Formula & Space group & Theory & ρλ product along the least favorable axis [×10⁻¹⁶ Ω m²] & Spin polarization of the current [%] \\
\hline
orthorhombic Sr-Y-Ru compound SrY$_{3}$Ru & Pmma, orthorhombic & r2SCAN & 45.1 & 1 \\